Compound, Case, Method, Result
MgSnO2, two-dimensional structure, PBE, mean in-plane Young's modulus of the sheet 50.14 N/m
Hf2N2IBr, sheet, PBE, mean in-plane Young's modulus of the sheet 139.0 N/m
ordered InSe0.5S0.5, two-dimensional structure, PBE, mean in-plane Young's modulus of the sheet 48.80 N/m; hole mass (harmonic mean over directions) 4.498 m_e
NaSbBr4, sheet, r2SCAN, mean in-plane Young's modulus of the sheet 16.14 N/m